Computed values

Within r²SCAN, Np2Sb in P63/mmc is found to have a L* of 78, a CIELAB a* (+ red, − green) of -1, a CIELAB b* of 3 and a chroma C* of 3.